## SiGe7 (space group Pmm2)
GFN1-xTB (tight binding) results
V/N: 24.0 Å³/atom